DFT results

Crystal, Space group, Theory, Theoretical band gap [eV]
Sn2Ir2VNb, No. 6, HSE06 hybrid DFT, 1.2
BaRuOF4, Pbcm, HSE06 hybrid DFT, 2.0